crystal, space group, system, functional, remark, result
V_O defect in the interface region of a-La2O3 on a-SiO2, -, "1.8 Å into the amorphous La2O3 from interface 1, total charge 0, reaction: the O vacancy + H2 → 2 H on its cations", r2SCAN + harmonic transition-state theory, "one path at one site in one model; a lower spin state wasn't relaxed; only H's modes are counted, with one too many at the saddle; no tunnelling; not checked against measurements", hydrogen/deuterium rate ratio of the forward reaction at 125 °C 1.1; hydrogen/deuterium rate ratio of the forward reaction at 400 °C 1.0
Ga-Zn-O in the amorphous phase (Ga:Zn at. ratio 1:2), -, "O atom (bonded to 2 Ga and 1 Zn; 3.39 Å from the defect) at an O vacancy holding one H (charge -1; as H on metal; the missing O was bonded to 2 Ga and 1 Zn; nearest metals Ga at 1.6 Å, Ga at 1.7 Å, Zn at 2.1 Å, Zn at 2.6 Å and Zn at 3.5 Å)", HSE06 on r2SCAN geometries, "such values missed their lab check; a learned potential made the glass; metals trap two of the electrons, and in HSE06 such forms are almost never as stable as charge +1", ¹⁷O quadrupolar coupling constant C_Q 5.54 MHz
monoclinic HfO2, P21/c, "N on O's site next to interstitial F, charge -1, spin 1/2, on the O site with 3 Hf at a mean 2.08 Å, about C1 symmetry, nucleus: Hf with 7 O at 2.05 to 2.31 Å and 1 F at 2.20 Å, 4.19 Å from the atom with the most spin", r2SCAN on HSE06 geometries, this charge is never the stable one; the isotropic part lacks core polarization, ¹⁷⁷Hf isotropic hyperfine parameter a_iso 5.50 MHz; axial hyperfine constant b of hafnium-177 with A∥ = a + 2b 0.79 MHz
"clean GaN(10-10), with one Al atom in the nearest like top site that isn't bonded to the site", -, "reaction NH3(g) → NH2* + H* (dissociative adsorption; NH2 goes to the Ga atom and H to the N atom) at two bonded surface atoms (bare Ga and bare N), 1.32 nm² cell", r2SCAN+rVV10, not checked against measurements, E_rxn (product vs. separated reactants) -2.14 eV